First-principles data

Zr2TaRh in P4/mmm, (110) surface, 7.0 Å film by vdW-DF3-opt2 (remark: doubtful: it includes the strain energy of another functional's geometry) -> surface energy 2.2 J/m2
(010) ZnGaNO surface in Pmc21, 16.7 Å film by HSE12s (remark: doubtful: it includes the strain energy of another functional's geometry) -> surface energy 1.5 J/m2
(001) Sc2GaSn3 surface in I41/amd, 15.1 Å film by PET-MAD-S 1.6 (machine-learned potential) -> surface energy 1.0 J/m2
(10-10) YAgSe2 surface in P-3m1, 13.9 Å film by r2SCAN -> surface energy 0.6 J/m2
BaCrO4 in I41/amd, (100) surface, 3.9 Å film by PBEsol -> surface energy 0.2 J/m2
(100) RbCuO2 surface in Cmcm, 12.1 Å film by SevenNet-l3i5 (machine-learned potential) -> surface energy 0.2 J/m2
(100) MnGa3 surface in P42/mnm, 15.4 Å film by r2SCAN (remark: doubtful) -> surface energy 1.4 J/m2
(110) La2OSe2 surface in Cmc21, 4.0 Å film by SevenNet-0 (machine-learned potential) -> surface energy 0.6 J/m2
(010) WAlO4 surface in Cmmm, 13.3 Å film by r2SCAN+rVV10 -> surface energy 1.2 J/m2
Sc2In3N5 in R3m, (11-20) surface, 7.0 Å film by PET-OMAD-S (machine-learned potential) -> surface energy 1.5 J/m2
Pt2ZnSi2 in C2/m, (110) surface, 12.4 Å film by PET-OMat-S (machine-learned potential) -> surface energy 1.2 J/m2
(110) K2SnBr4 surface in C2/m, 8.1 Å film by LDA (remark: doubtful: it includes the strain energy of another functional's geometry) -> surface energy 0.2 J/m2
(11-20) ScSnO2 surface in R-3m, 9.6 Å film by MS1 (remark: doubtful: it includes the strain energy of another functional's geometry) -> surface energy 1.2 J/m2
(100) Cs2OsO2Cl4 surface in I4/mmm, 14.4 Å film by HSE06 -> surface energy 0.1 J/m2
(100) TeO2 surface in Ima2, 10.4 Å film by LDA (remark: doubtful: it includes the strain energy of another functional's geometry) -> surface energy 0.5 J/m2
(110) Pd4AuCu surface in P4/mmm, 11.7 Å film by PET-OMat-S (machine-learned potential) -> surface energy 1.4 J/m2
(001) CaLa2Zn surface in Immm, 18.4 Å film by HSEsol+SOC (remark: doubtful: it includes the strain energy of another functional's geometry) -> surface energy 1.1 J/m2
(110) V8Ru surface in I4/mmm, 12.6 Å film by PBEsol -> surface energy 3.0 J/m2
(100) CaZrIr2Al surface in I-4m2, 8.4 Å film by vdW-DF3-opt1 (remark: doubtful: it includes the strain energy of another functional's geometry) -> surface energy 1.6 J/m2
(010) GaAlAsSb surface in Cm, 13.3 Å film by MS1 (remark: doubtful: it includes the strain energy of another functional's geometry) -> surface energy 0.5 J/m2
(100) Rb3O4F surface in I4/mmm, 4.0 Å film by r2SCAN+D3(BJ) (remark: doubtful: it includes the strain energy of another functional's geometry) -> surface energy 0.4 J/m2
(010) Cr3C surface in Pnma, 13.2 Å film by r2SCAN -> surface energy 3.6 J/m2
(110) TiAuAl surface in I4mm, 4.1 Å film by EAM (force field) -> surface energy 1.1 J/m2
(100) LaRhPdGa2 surface in P4/nmm, 6.5 Å film by vdW-DF3-opt2 (remark: doubtful: it includes the strain energy of another functional's geometry) -> surface energy 1.4 J/m2
(110) Hf2Ta2NbC5 surface in I4/mmm, 9.0 Å film by PBEsol -> surface energy 1.7 J/m2
(010) Y2IrSi2 surface in C2/m, 8.3 Å film by r2SCAN+SOC (remark: doubtful: it includes the strain energy of another functional's geometry) -> surface energy 1.8 J/m2
(100) CaWO4 surface in I41/amd, 7.4 Å film by r2SCAN+rVV10 -> surface energy 0.5 J/m2
(10-10) Hf6Sb2As surface in P-62m, 6.5 Å film by vdW-DF (remark: doubtful: it includes the strain energy of another functional's geometry) -> surface energy 1.3 J/m2
(0001) PtAg surface in R-3m, 9.4 Å film by HSE06 (remark: doubtful: it includes the strain energy of another functional's geometry) -> surface energy 0.9 J/m2
(001) ScSi surface in Pnma, 7.9 Å film by PBEsol -> surface energy 2.0 J/m2
(100) Sr5SSe4 surface in I4/mmm, 6.5 Å film by PBEsol -> surface energy 0.9 J/m2
Ti3SnC in P4/mbm, (100) surface, 5.9 Å film by PET-MAD-S 1.6 (machine-learned potential) (remark: doubtful) -> surface energy 2.3 J/m2